Calculated properties

According to r²SCAN+rVV10, planar-constrained hexagonal h-AlN with 8.33% of the cations replaced by B (clamped to the wurtzite phase's (0001) plane at -3% biaxial strain, one quasi-random Al44B4N48 cell) has a volume per cation site of 19.10 Å³, a c/a ratio of 1.684 and a mean in-plane stress (positive if tensile) of -41.1 GPa.
According to PBEsol at r²SCAN's lattice, a H interstitial defect in quartz (SiO₂) in #154 (charge +1, C1 symmetry, local vibrational mode: the 2nd highest of 2, a bend or wag of H across its bond to O) (remark: may depend on the cell's size and k-points) has a harmonic wavenumber of 1313 cm-1.
According to rev-vdW-DF2, Mo in place of one Si atom 0.6 Å below the Co/Si-terminated CoSi(100) surface has a height of Mo above the clean surface's top atoms of -0.65 Å, a displacement of Mo from the lattice site of 0.04 Å, a distance from Mo to the nearest Co of 2.32 Å, a distance from Mo to the nearest Si of 2.71 Å, a Bader charge of Mo of 0.62 e and a largest displacement of a host atom of 0.11 Å.
At the RPBE + harmonic transition-state theory on rescaled rev-vdW-DF2 geometries and vibrations level, out-diffusion of nitrogen at the (101̄0) face of ruthenium (1.4 N atoms/nm², from its most stable site up to 2.15 Å deep to that on the surface) (remark: almost no barrier, so only a formal rate) shows a log10 of the rate constant in s⁻¹ (200 °C) of 13.0, a log10 of the rate constant in s⁻¹ (300 °C) of 13.0 and a log10 of the rate constant in s⁻¹ (400 °C) of 13.0.
According to RPBE//rev-vdW-DF2, HCOOH* → CHOH* + O* on Mo(110) precovered with 6.2 O/nm² (1.12 nm² cell) (remark: the barrier may be too high, as the path starts above the reactants' lowest state; any barrier to entering the layer is left out) has an energy of the transition state relative to the gas-phase reactant of 0.17 eV.
At the PBEsol level, wurtzite AlN co-doped with Mg (12.5% of cation sites) and Zr (12.5% of cation sites) (stress-free, one quasi-random Al36Mg6Zr6N48 cell, lowest unconstrained path found for polarization reversal in 48 formula units) (remark: not checked against measurements) shows a switching barrier of 63.1 meV per formula unit.
According to r²SCAN on HSE06 geometries, the P-C pair (P_Si–Cᵢ) in 4H-SiC in #186 (4H polytype, charge 0, spin 1/2, on the hexagonal site of Si, about Cs symmetry) has a net spin on all the C atoms of 0.82 electrons, a net spin on all the P atoms of 0.03 electrons and a net spin on all the Si atoms of 0.15 electrons.
At the r²SCAN on r²SCAN+rVV10 geometries level, a surface Ru atom (bonded to 6 Al and 4 Ru, and to N and Hf of the adsorbate; 0.2 Å above the adsorbate-free surface's top heavy atom) beside intact adsorbed HfCp(NMe2)3 on bare RuAl(110) (coverage 1.00 per nm²) (remark: partly dissociated, with a bond stretched by over 18%; at best metastable, as a reacted form is lower) shows a Bader charge of Ru (ground state) of -1.60 e and a Bader charge of Ru (with the core hole, counting its charge) of -1.46 e.
At the HSE06 level, F_O in amorphous In-Ga oxide (In:Ga = 1:2) (at an O site originally bonded to Ga at 1.79 Å, Ga at 1.83 Å) (remark: a learned potential made the glass; not checked against measurements; one site in one model) shows a transition level below conduction band (+1/-1) of 0.02 eV.
At the PBE0-D3(BJ)//ωB97X-D3(BJ) level, the exit-channel complex of the gas-phase Ta(CH₃)₃Cl₂ + Al(CH₃)₃ → Ta(CH₃)₄Cl + Al(CH₃)₂Cl ligand exchange (singlet) (remark: not checked against measurements) shows an enthalpy at 298 K relative to the separated reactants of -62.2 kJ/mol.
At the PBEsol level, P21/c Hf₀.₅Zr₀.₅O₂ with 12.5% of the cations replaced by In, charge-balanced by O vacancies at 3.12% site concentration (stress-free, one quasi-random Hf14Zr14In4O62 cell) (remark: not checked against measurements) shows a mean optical permittivity of 5.02.
At the HSE06 level, the vacancy-H pair (V_Ga–Hᵢ) in beta-Ga₂O₃ in #12 (charge -1, spin 1/2, on the Ga site with 4 O at a mean 1.84 Å, about Cs symmetry, nucleus: Ga with 4 O at 1.82 to 1.86 Å, 4.27 Å from the atom with the most spin) shows a quadrupole coupling eQVzz/h of ⁶⁹Ga of 15.7 MHz, a field-gradient asymmetry η of 0.78 and a net spin on the atom (in its Voronoi cell) of 0.000 electrons.
According to scalar-relativistic r²SCAN, an isolated pair of neutral Y and Sn atoms (lowest electronic state found) has a highest occupied orbital energy (2.2 Å apart) of -3.93 eV, a highest occupied orbital energy (2.4 Å apart) of -4.06 eV and a highest occupied orbital energy (2.6 Å apart) of -3.83 eV.
According to r²SCAN+rVV10//rev-vdW-DF2, the reaction C2H2* → CHC* + H* on Al-terminated θ-CuAl2(001) precovered with 13.7 O per nm² (1.46 nm² cell) (remark: not checked against measurements; the surface itself rearranges; the layer rearranges into a lower form than its reference; an adsorbed state may be short-lived; the layer has a lower arrangement that the search missed; may include a further rebuilding of the surface) has a reaction energy (each species adsorbed separately) of 0.12 eV.
At the r²SCAN with HSE06 band edges + a hydrogenic model with r²SCAN's band mass level, a K interstitial defect in MgO in #225 (remark: a lower state may be missing; the host's gap may be too narrow) shows a transition level above valence band (+1/0) of 6.49 eV and a transition level below conduction band (+1/0) of 0.05 eV.
At the CCSD(T)//ωB97X-D3(BJ) level, the gas-phase dissociative electron attachment e⁻ + TeCl(NMe2) → Te(NMe2)⁻ + Cl (remark: not checked against measurements) shows a thermochemical threshold energy at 0 K of 1.07 eV.
According to r2SCAN, monoclinic (P21/c) Hf0.5Zr0.5O2 with Ti on 6.25% of the cation sites (clamped to the polar phase's (111) plane at 0% biaxial strain, in its own lowest orientation, one quasi-random Hf15Zr15Ti2O64 cell) (remark: not checked against measurements; the monoclinic phase is strongly distorted) has a mean static permittivity (at fixed strain) of 27.0, a static permittivity normal to the film (at fixed strain, with its long axis at about 55° to the film's normal, its twofold axis at about 55° to the film's normal and the normal within its acute angle) of 22.4, a mean optical permittivity of 4.78, a lowest principal static permittivity (at fixed strain) of 17.1, a middle principal static permittivity (at fixed strain) of 25.8 and a highest principal static permittivity (at fixed strain) of 38.0.
At the PBEsol level, a Ti vacancy in a stack of monoclinic HfO2(010) between TiN(001) electrodes with 3.7 more O per nm² (4.2 Å inside the electrode from interface 1, at a site bonded to 6 N, 9.4×10¹³ per cm²) (remark: one site in one model; not checked against measurements) shows a formation energy at the electrode's Fermi level (against hcp Ti) of 3.57 eV.
According to r²SCAN + SOC, RbGa₇ in #166 (r2SCAN structure) has a mean Fermi velocity of 6.22 ×10⁵ m/s.
At the r2SCAN level, Al substituting for Si at the (131) twin boundary in C54 TiSi2 (substituting on the most open Si site, one solute atom per 0.73 nm², with a the shortest axis and c the longest) (remark: not checked against measurements) shows a segregation energy from a substitutional site in bulk TiSi2 (negative if bound) of -0.21 eV.
At the B3LYP-D4/C-PCM level, the second transition state in the aqueous cleavage of the B-O bond of B(OH)F-OSi(OH)3 (a cluster model of borosilicate glass) by HF2⁻ (3 further explicit waters, etchant at 1 mol/L, associative path; at this point: B-O breaks and 2 H transfers) shows a B-O distance (bond to the leaving group) of 2.134 Å and a magnitude of the imaginary frequency of 107 cm-1.
At the HSE06 + one-dimensional multiphonon theory level, substitutional Os on the Zr site in m-ZrO₂ (net spin 1 μB at charge -3 and 0 μB at charge -4, in a metastable form at charge -3) (remark: one charge is never the lowest (negative U); the repulsion is overstated; such values missed their lab check badly, and real capture can be far faster) shows a direct multiphonon capture cross-section at 300 K (electron capture at charge -3) of 3.9e-20 cm², a direct multiphonon capture cross-section at 150 K (electron capture at charge -3) of 1.1e-21 cm², a direct multiphonon capture cross-section at 450 K (electron capture at charge -3) of 2e-19 cm², a direct multiphonon capture coefficient at 300 K (electron capture at charge -3) of 2.6e-13 cm³/s and an activation energy of the capture cross-section near 300 K (electron capture at charge -3) of 0.12 eV.
At the HSE06 on r²SCAN+rVV10 geometries level, the 180° DW on (101̄0) in wurtzite-type Ga₀.₉₁₇B₀.₀₈₃N (the zigzag inversion boundary IDB*, one random arrangement of 216 sites) (remark: not checked against measurements) shows a wall energy of 306 mJ/m² and a mean barrier for the wall to move one step, held flat of 544 mJ/m².
According to rev-vdW-DF2, Co(iPr-amd)2 adsorbed on Co(0001) (iPr-amd: N,N'-diisopropylacetamidinate) (remark: this method missed its lab check on binding energies) has a harmonic free energy of adsorption at 10 Pa (200 °C) of -1.35 eV, a harmonic free energy of adsorption at 10 Pa (300 °C) of -0.99 eV and a harmonic free energy of adsorption at 10 Pa (400 °C) of -0.64 eV.